Calculated properties

Formula & Symmetry & Case & Functional & Mean density of states in a window of roughly ±0.4 eV centred on E$_F$ [states/eV per atom] \\
\hline
Cu1 Hf1 Mg1 Zn1 & #216 & neutral antisite hafnium on the copper sublattice (HfCu), 32-atom cell & DFT (r2SCAN) & 0.412 \\